Simulation summary

TiCu$_4$Al in F-43m
functional: r2SCAN
E$_f$: -0.1 eV/atom

BaRuAs in P4/nmm
functional: AM05
remark: doubtful: it relaxed to a cell whose proportions differ from the given one's by over 8%
E$_f$: -0.6 eV/atom

Sc$_2$NaCuO$_4$ in R-3m, superlattice period 1 + 1
functional: HSE06
E$_f$: -2.7 eV/atom

CaCo3B2 in P6/mmm
functional: RPA@r²SCAN
E$_f$: -0.2 eV/atom

AuCuGaAl in Cmme
functional: PET-OMat-S (machine-learned potential)
E$_f$: -0.2 eV/atom

ZrNbRuC in P-6m2
functional: HSE06
E$_f$: -0.5 eV/atom

SbB3As4 in P-4m2
functional: LDA
E$_f$: 0.1 eV/atom

tetragonal ordered K0.25Rb0.75SrAs in I4mm
functional: PBEsol
E$_f$: -0.8 eV/atom